DFT results

Task: estimate the r2SCAN result for ScInNb2S8 in P2.
Answer: direction-averaged hole mass mh (harmonic mean) 0.402 mₑ and highest Γ-point phonon frequency of the simulation cell 403.3 cm⁻¹

Task: estimate the optB88-vdW result for Cs5AuO2Te in P4/mmm (remark: doubtful).
Answer: direction-averaged hole mass mh (harmonic mean) 1.801 mₑ

Q: What does r²SCAN+D3(BJ)-ATM give for LiAl2NbO6 in R3?
A: The direction-averaged hole mass mh (harmonic mean) is 2.298 mₑ.

Task: estimate the GAM result for Na4PdPtSe4 in Cm.
Answer: direction-averaged hole mass mh (harmonic mean) 1.126 mₑ

Task: estimate the r2SCAN result for Cs2PbCl4Br2 in I4/mmm (remark: doubtful).
Answer: direction-averaged hole mass mh (harmonic mean) 1.449 mₑ

Q: What does MN15-L give for NaLiSeO4 in F-43m (remark: doubtful)?
A: The direction-averaged hole mass mh (harmonic mean) is 2.303 mₑ.

Q: What does r2SCAN give for Sc4Al3GaO12 in P-1?
A: The direction-averaged hole mass mh (harmonic mean) is 1.190 mₑ.

Task: estimate the LDA result for Ca2Mg4Te3S3 in C2/m.
Answer: direction-averaged hole mass mh (harmonic mean) 0.379 mₑ and mixing enthalpy with respect to P-3m1 CaMg2S3 and P-3m1 CaMg2Te3 90.03 meV atom⁻¹

Task: estimate the PBEsol result for Pb6CdS7 in I4/mmm.
Answer: direction-averaged hole mass mh (harmonic mean) 0.189 mₑ, arithmetic mean of the Voigt and Reuss shear moduli 27.71 GPa, VRH Young's modulus 71.44 GPa, stiffness matrix element C11 96.65 GPa and stiffness matrix element C12 57.13 GPa

Q: What does r2SCAN give for K3NaSiCN4 in Cm (remark: doubtful)?
A: The direction-averaged hole mass mh (harmonic mean) is 3.842 mₑ.

Q: What does r²SCAN+D3(BJ) give for Sr2YAgSe4 in P2/m?
A: The direction-averaged hole mass mh (harmonic mean) is 0.536 mₑ.

Task: estimate the MS0 result for Li2PbGeSe3S in Cm (remark: doubtful).
Answer: direction-averaged hole mass mh (harmonic mean) 0.597 mₑ